DFT-PBEsol run on K2NaZnF6 (110) in Fm-3m, #225, 8.8 Å film finished: electronic DOS in a window of about ±0.2 eV centered on the Fermi energy = 0.791 states/eV per atom
vdW-DF-C09 run on Hf2Ni2Zn3 (001) in C2/m, #12, 11.6 Å film finished: work function φ = 3.50 eV
TASK run on BSi2As in I-42d, #122 finished: electron effective mass = 0.28 mₑ
DFT-PBEsol run on CoCrP2 in Pmc21 finished: cell volume per atom = 11.5 Å^3/atom
WC run on Ti3HfCN3 in Amm2, Zr substituting for Ti (next to 1 C and 5 N), 16.7% Zr finished: electronic DOS in a window of about ±0.4 eV centered on the Fermi energy = 0.350 states/eV per atom
DFT (LDA) run on Ba9In4 (101) in I4/m, #87, 5.4 Å film (remark: doubtful: it includes the strain energy of another functional's geometry) finished: surface energy = 0.68 J/m^2
DFT (LDA) run on Ge10Si5C in Pm, #6, neutral Si-on-C antisite defect, 64-atom cell finished: electronic DOS in a window of about ±0.4 eV centered on the Fermi energy = 0.079 states/eV per atom
BEEF-vdW run on HfZr5N5 in C2/m, (100) surface, 14.5 Å film (remark: doubtful: it includes the strain energy of another functional's geometry) finished: surface energy = 2.74 J/m^2
PET-OMAD-S (machine-learned potential) run on BaMg2Bi2 (101) in I4/mmm, #139, 8.8 Å film finished: surface energy = 0.47 J/m^2
optB88-vdW run on Li2TlCl3, (010)-oriented film, about 8 Å thick (on the ordered crystal's own axes) finished: CBM depth below vacuum = 3.17 eV
MACE-MPA-0 (machine-learned potential) run on TaPtSe2Te2 in P-3m1, #164, As dopant on a Se site, 1 in 8 (remark: doubtful: it includes the strain energy of another functional's geometry) finished: substitutional energy = 0.40 eV
r2SCAN-L run on Sc3Co2Zn3 in P31m, #157, In dopant on a Zn site, 1 in 9 finished: electronic DOS in a window of about ±0.4 eV centered on the Fermi energy = 0.809 states/eV per atom
PBEsol+D3 run on Ga2AlAs3 (100) in C2, #5, 18.0 Å film finished: theoretical bandgap = 0.92 eV
DFT-HSE06 run on La2FeAlC in P4/mmm, #123 finished: theoretical bandgap = 0.00 eV
DFT-r2SCAN run on CaAgSb (010) in Pnma, #62, 6.8 Å film (remark: doubtful: it includes the strain energy of another functional's geometry) finished: surface energy = 0.77 J/m^2
r2SCAN+D3(BJ)-ATM run on In4Ga3AlP8 in Pm, #6, neutral In vacancy defect (site 1 of 4), 32-atom cell (remark: doubtful) finished: net spin magnetisation per cell = 1 μB
DFT-PBEsol run on Ga7As3Sb4 in Cm, #8, neutral As vacancy defect (site 2 of 3), 42-atom cell, from the pure elements (remark: doubtful: a label or description may not fit the structure that was computed) finished: energy of formation = 2.38 eV
BLYP run on Ti4SbN2S (11-20) in P-6m2, #187, 4.8 Å film (remark: doubtful: it includes the strain energy of another functional's geometry) finished: surface energy = 1.02 J/m^2
HISS+SOC run on BaScCuTe3 in P21/m, #11 finished: theoretical bandgap = 0.96 eV
DFT-PBEsol run on Ru2NiCu in P4/mmm, #123, Mn dopant on a Cu site, 1 in 9 finished: electronic DOS in a window of about ±0.4 eV centered on the Fermi energy = 1.250 states/eV per atom, spin polarization near E_F = 0.42 %, maximum local spin moment = 2.297 μB
DFT-r2SCAN run on LiBaBi (11-20) in P63/mmc, #194, 9.9 Å film finished: CBM depth below vacuum = 2.37 eV
DFT-r2SCAN run on Nb10Ga3Sn3 in P1, #1, neutral Nb vacancy defect (next to 1 Ga, 2 Nb and 3 Sn), 32-atom cell, from the pure elements finished: energy of formation = 1.85 eV
DFT-PBEsol run on inverse perovskite Ca3SnO, Lu dopant on a Ca site, 1 in 21 finished: theoretical ε(lowest unoccupied) − ε(highest occupied) = 0.000 eV
PET-MAD-S 1.6 (machine-learned potential) run on Sc8Ag3AuHg2Al2 in Cm, #8 finished: bulk modulus B_0 = 82 GPa
DFT-PBEsol run on V3Mo (010) in Immm, #71, 12.8 Å film finished: surface energy = 2.84 J/m^2
HSE06+D3 run on Sr2SeBr2 in R-3m, #166, two-dimensional (2D) nanosheet, 3 layers finished: theoretical E_g^dir = 4.749 eV
TM run on InAlS3 in Cmc21, #36, two-dimensional (2D) nanosheet, 2 layers finished: CBM depth below vacuum = 4.40 eV
optB88-vdW run on Li2RhGa in F-43m, #216 finished: theoretical bandgap = 0.00 eV
DFT-HSE06 run on CsRbNa4As2 in Pmm2, #25 finished: cell volume per atom = 33.0 Å^3/atom
PET-OMat-S (machine-learned potential) run on Ag6SnSb in Pmm2, #25 finished: cell volume per atom = 19.6 Å^3/atom
HSE06+D3 run on P2Se3 in P21/c finished: theoretical bandgap = 2.79 eV
PET-OMat-S (machine-learned potential) run on Mg2ZrTiNi4Bi4 in I-4 finished: transverse wave speed c_T in a polycrystalline solid = 2.355 km s⁻¹, Debye temperature Θ_D from the average sound velocity = 288.0 K